Computed values

Compound, System, Method, Remark, ³¹P isotropic hyperfine interaction a_iso [MHz], Dipolar ³¹P hyperfine coupling T (A∥ = A_iso + 2T) [MHz]
3C-GaP, "Te on the P site next to a P vacancy (TeP–VP), charge +1, spin 1/2, about C1 symmetry, nucleus: P with 4 Ga at 2.35 to 2.43 Å, 5.78 Å from the atom with the most spin", PBEsol on HSE06 geometries, this charge is never the stable one; the isotropic part lacks core polarization; in a test radical the isotropic part was over 25% off the all-electron value, 125, 7.68